Computed values

1. Ag4 Ca5 Pd1 [P4/mmm]: r²SCAN+SOC volume per atom 24.3 Å³ per atom
2. Cr1 Ta2 [I4/mmm]: DFT (LDA) volume per atom 15.1 Å³ per atom
3. Ga1 Sr6 Zn1 [Cmmm]: DFT (LDA) volume per atom 36.2 Å³ per atom
4. LiGe2 [R-3m], +1% uniaxial strain along [0001]: DFT (LDA) volume per atom 18.6 Å³ per atom
5. Hg3 Mg2 Te5 [I4̄m2], under biaxial strain of +0.8% in the (001) plane: DFT-HSE06 volume per atom 34.9 Å³ per atom
6. Ag2 Ge3 Hg1 Yb3 [Imm2]: SevenNet-l3i5 (machine-learned potential) volume per atom 22.0 Å³ per atom
7. Co2 Nb1 Ru2 W1 [Imm2]: DFT-HSE06 volume per atom 14.0 Å³ per atom
8. Ag1 Ti2 [Fmmm]: DFT-r2SCAN volume per atom 17.1 Å³ per atom